First-principles data

transition-state theory on rev-vdW-DF2//r²SCAN+rVV10 predicts that the reaction SiH2(NEt2)2 → SiH(NEt2)2* + H* (SiH2(NEt2)2 = bis(diethylamino)silane) at a full inhibitor layer of aniline (bound by aniline → C6H6N* + ½ H2; 1.9 per nm²) on clean ruthenium (0001) surface (supercell area 1.57 nm², p_gas = 10 Pa) (remark: not checked against measurements; assumes that the H is carried off; with estimated vibrations) has a log10 of the net rate per site in s⁻¹, ignoring competing reactions (150 °C) of 4.3, a log10 of the net rate per site in s⁻¹, ignoring competing reactions (250 °C) of 4.2 and a log10 of the net rate per site in s⁻¹, ignoring competing reactions (350 °C) of 4.2.

HSE predicts that O_i in a-In-Ga-Zn-O (In:Ga:Zn = 3:1:1) (site relaxing to a peroxide at q = 0, first O: d(O–In) = 2.23, 2.26 Å, second O: d(O–In) = 2.08 Å, d(O–Ga) = 2.14 Å) (remark: a learned potential made the glass; not checked against measurements, and a related check on crystals missed; the RPA puts such levels lower in energy; one site in one model) has a transition level below conduction band (0/-2) of 0.22 eV.